Simulation summary

compound & method & valence offset (film less substrate) [eV] & conduction offset (film less substrate) [eV] \\
\hline
NaCl (100)/ScPO4 (110) interface & r2SCAN+rVV10 with HSE06 band edges & 1.22 & 1.20 \\
trigonal La2O3 (0001)/InSe (0001) [P63/mmc] interface & r2SCAN+rVV10 with HSE06 band edges & -0.315 & 3.84 \\
tetragonal ZrO2 (101)/NbBO4 (100) interface & r2SCAN+rVV10 with HSE06 band edges & -0.429 & 0.960 \\
tetragonal ZrO2 (100)/cubic GeTe (110) interface, fit 2 & r2SCAN+rVV10 with HSE06 band edges & -3.99 & 1.42 \\